[DFT-r2SCAN] Zr2Be2C3 [R-3m, #166], face: (0 0 1): minimum surface energy among terminations of the (001) plane = 2.00 J/m^2, WF of the (001) termination with the lowest surface energy = 3.95 eV
[r2SCAN+rVV10] Ba2H2Te [I4/mmm], face: (0 0 1): minimum surface energy among terminations of the (001) plane = 0.66 J/m^2
[r2SCAN+rVV10] Pb2TeF2 [I4/mmm, #139], face: (0 0 1): minimum surface energy among terminations of the (001) plane = 0.49 J/m^2
[DFT-r2SCAN] Tm6ZnSb2 [P-62m, #189], face: (0 0 1): minimum surface energy among terminations of the (001) plane = 0.98 J/m^2, WF of the (001) termination with the lowest surface energy = 3.34 eV
[r2SCAN+rVV10] Ba2SeF2 [I4/mmm], face: (0 0 1): minimum surface energy among terminations of the (001) plane = 0.83 J/m^2